## monoclinic FeAsO4
r2SCAN+rVV10 results
rigidity modulus: 39 GPa
E-modulus: 102 GPa

## doubly ordered perovskite NaLaMgWO6 (P21, no. 4)
r2SCAN+U results
rigidity modulus: 74 GPa
E-modulus: 187 GPa